Q: What does AM05 give for a (001) film of ScVSb (about 13 Å thick (on the ordered crystal's own axes), with Hf for the outermost Sc)?
A: The net magnetic moment is 0.05 μB per atom.

Q: What does GGA-PBEsol give for a Ba dopant on a La site (Ba_La) in La₂Pt₆PdB [#166] (on 1 of 8 sublattice sites)?
A: The substitution energy is 1.26 eV.

Q: What does r²SCAN give for Zr₇TiSi₄ [#38]?
A: The density of states within about 0.4 eV of the Fermi level is 0.526 states/eV per atom and the energy of mixing from Zr2Si and Ti2Si in the I4/mcm structure is 20.53 meV/atom.

Q: What does mBEEF give for TiIn₃Al₄N₈ [#156] (remark: doubtful: it includes the strain energy of another functional's geometry)?
A: The energy of mixing from TiAlN2 and InAlN2 in the P3m1 structure is 11.65 meV/atom.

Q: What does rVV10 give for GeTiTe3 [R-3]?
A: The net magnetic moment is 0.04 μB per atom.

Task: estimate the HSE06 result for TaW₂Mo₂(10-11) surface [#166] (t_film = 11.2 Å).
Answer: density of states within about 0.2 eV of the Fermi level 0.518 states/eV per atom

Task: estimate the GGA-PBEsol result for the (11-20) surface of AlBN2 [R3m] (8.5 Å film).
Answer: electron affinity 2.66 eV

Task: estimate the r²SCAN result for HfTiNiSi2 [Pmc21].
Answer: formation energy -0.77 eV per atom

Task: estimate the HSE06 result for a S dopant on a Se site (S_Se) (3-fold site) in γ-Sr₂GeSe₄ (on 1 of 16 sublattice sites).
Answer: lattice constant a 10.37 Å, lattice constant b 10.69 Å, lattice constant c 7.439 Å, mean distance from the doped site to its nearest neighbour 2.225 Å and change in volume per atom -0.361 %

Task: estimate the HSE06 result for Sc₄SnC₂Se(11-20) surface [#187] (t_film = 5.1 Å).
Answer: electron affinity 3.25 eV

Q: What does PET-OMAD-S (machine-learned potential) give for a Tl dopant on an In site (Tl_In) (2-fold site) in IrIn₃ [#136] (on 1 of 24 sublattice sites)?
A: The substitution energy is 0.47 eV.

Q: What does GGA-PBEsol give for MgScTi4Co6 [I4/mmm]?
A: The density of states within about 0.4 eV of the Fermi level is 0.830 states/eV per atom, the spin polarisation near the Fermi level is 9.20 %, the largest spin moment on one atom is 0.461 μB and the energy of mixing from ScTi2Co3 and MgTi2Co3 in the P4/mmm structure is -11.37 meV/atom.